Calculated properties

DFT-r2SCAN run on Ga3CoYGe (I4/mmm, tetragonal) finished: calculated band gap = 0.0 eV
DFT-r2SCAN run on Nb2HgO6 (C2/m, monoclinic) finished: formation energy = -2.3 eV per atom
DFT-r2SCAN run on CaAl2O4 (P21/m) (remark: without LO-TO splitting) finished: highest zone-center phonon = 759 cm⁻¹
DFT (LDA) run on titanium diphosphide (Pnma, orthorhombic), compare: mixture finished: volume in LDA = 13.45 Å³ per atom, formation energy in LDA = -0.987 eV per atom
DFT-r2SCAN run on RhMoTi3 (Cmcm, orthorhombic) finished: bulk modulus = 140 GPa
HSE06 with independent particles, at long wavelengths run on magnesium tetraboride (Pnma, orthorhombic), wavelength: 638 finished: long-wave refractive index by independent particles on HSE06's bands = 3.09, long-wave birefringence by independent particles on HSE06's bands = 0.451
r²SCAN+rVV10 run on barium hexafluorostannate (R-3, rhombohedral) finished: density = 5.41 g/cm³, energy above competing phases = -121 meV/atom, cohesive energy = 4.80 eV/atom
r²SCAN+U run on orthorhombic lanthanum chromite finished: magnetic moment = 0.0 μB per atom
r²SCAN+rVV10 run on SnMnBaS4 (Fdd2, orthorhombic) finished: magnetic moment = 0.0 μB per atom
DFT-r2SCAN run on Mn3SiC (R-3m, rhombohedral) finished: shear modulus = 70 GPa, Young's modulus = 169 GPa
r²SCAN+U run on Ti3Fe9O16 (P-1, triclinic) finished: calculated band gap = 1.0 eV
DFT-r2SCAN run on orthorhombic calcium stannate finished: magnetic moment = 0.0 μB per atom
DFT-r2SCAN run on V2NiS4 (C2/m, monoclinic) finished: volume = 16 Å³ per atom
r²SCAN+rVV10 run on BaNa4Sb2 (R-3m, rhombohedral) finished: shear modulus = 17 GPa, Young's modulus = 42 GPa
DFT-r2SCAN run on BeSr2O3(011) surface (Cmce, orthorhombic) finished: surface energy = 0.8 J/m²
DFT-r2SCAN run on Ti4GeSb2 (I4/mcm, tetragonal) finished: bulk modulus = 91 GPa
DFT-r2SCAN run on Ni4CaB (P6/mmm, hexagonal) finished: density = 6.48 g/cm³, energy above competing phases = -6 meV/atom, cohesive energy = 4.76 eV/atom, states at Fermi level = 0.52 per eV per atom
rev-vdW-DF2 run on ZrSe5 (Cmcm) finished: volume = 26 Å³ per atom
r²SCAN+DMFT at 600 K run on ZnTi2N (Cmcm, orthorhombic) finished: magnetic ions' share of the states at the poorer edge of the gap by DMFT, taken as 0 if there is no gap or a wide band sets it = 0.00 %
DFT-r2SCAN run on LiPtAl2 (Fm-3m) finished: density of Pt d states at the Fermi level = 0.127 per eV per Pt atom
r²SCAN+DMFT at 600 K with a fixed double counting, paramagnetic run on CoFeB (Ima2, orthorhombic), double counting: fixed, bands: r2scan, kelvin: 600 finished: paramagnet's gap by DMFT = 0.0 eV, paramagnet's largest lasting local moment along one axis by DMFT = 1.17 μB, largest instantaneous local moment along one axis by DMFT = 2.04 μB
DFT-HSE06 run on RuAsP (P2/m, monoclinic) finished: calculated band gap = 0.7 eV; vs measured: RuAsP (phase not stated): band gap = 0.8 eV
the RPA on the spins' coupling (on r²SCAN+U's orbitals) run on Na2MnO3 (C2/m) finished: lead of parallel spins by the RPA = -29 meV per magnetic atom
DFT-r2SCAN run on CuYSi(10-11) surface (P63/mmc, hexagonal) finished: surface energy = 1.6 J/m²